| compound | space group | functional | D$_{calc}$ [g cm⁻³] | energy relative to competing phases [meV/atom] | DOS(E$_{F}$) [per eV per atom] |
|---|---|---|---|---|---|
| MoNbTi | #156 | DFT-PBEsol | 8.08 | 18 | 1.22 |